Simulation summary

[r2SCAN meta-GGA] germanium monosulfide (GeS), 2D slab: electron affinity (EA) = 3.15 eV